Computed values

- amorphous HfO2 with 6.7 OH per nm², carrying the product of O-H* + Ru(cymene)(chd) → O-Ru(cymene)(chd·H)*, reaction Ru(cymene)(chd·H)* + H2 → RuH(cymene)(chd·H)* + H* (with that H on an atom that held the fragment), 1.19 nm² cell, gas at 10 Pa: transition-state theory on r2SCAN+rVV10 (remark: not checked against measurements; a by-product's leaving isn't counted; a lower path may exist; a product has no bond to the surface, and might desorb; one patch of a glass that a learned potential made; other bonds change too; with estimated vibrations) log10 of the net turnover frequency in s⁻¹ at 150 °C, neglecting competing reactions -13.5, log10 of the net turnover frequency in s⁻¹ at 250 °C, neglecting competing reactions -10.1, log10 of the net turnover frequency in s⁻¹ at 350 °C, neglecting competing reactions -7.9, log10 of the net turnover frequency in s⁻¹ at 450 °C, neglecting competing reactions -6.6